HSE06 gives rhombohedral LaTeF in R-3m a calculated Eg of 1.61 eV.